Simulation summary

monoclinic TaTi$_{4}$C$_{4}$ (#12) was studied in DFT-r2SCAN, where its theoretical band gap equals 0.00 eV. K6ZnS4 (P63mc) was studied in DD-RSH-CAM with spin-orbit coupling, where its theoretical band gap equals 4.25 eV.